Crystal, Case, Theory, Remark, Result
P at the (10-12)[1-210] symmetric tilt boundary in hexagonal close-packed Ru, "substituting for Ru, 5.84 solute atoms per nm²", LAK + Landauer transport, the same calculation in r2SCAN missed its lab check on pure metals' clean boundaries; may not be converged, specific resistance added to the clean boundary's -0.073 fΩ m²; specific resistance 0.477 fΩ m²; mean electron reflection probability 45.5 %; Landauer conductance per area 0.9527 ×10¹⁵ S/m²
Ni at the Σ5 (210)[001] symmetric tilt grain boundary in fcc Cu, "substituting for Cu, 1.17 solute atoms per nm²", PBEsol + Landauer transport, the same calculation in r2SCAN missed its lab check on pure metals' clean boundaries; the solute hardly binds there; the solute's site lies off the boundary plane, specific resistance added to the clean boundary's 0.016 fΩ m²; specific resistance 0.155 fΩ m²; mean electron reflection probability 15.3 %; Landauer conductance per area 0.9824 ×10¹⁵ S/m²
bcc Mo Σ17 (1 -5 5)/(-7 -1 1) asymmetric grain boundary (61.9°) with interstitial C, "site ranked 48 of 64 from the most stable by a learned potential, 0.71 solute atoms per nm²", r2SCAN + Landauer transport, this method missed its lab check on pure metals' clean boundaries, specific resistance added to the clean boundary's 0.057 fΩ m²; specific resistance 1.01 fΩ m²; mean electron reflection probability (incident from the (1 -5 5) grain) 53.5 %; mean electron reflection probability (incident from the (-7 -1 1) grain) 56.1 %; Landauer conductance per area 0.5434 ×10¹⁵ S/m²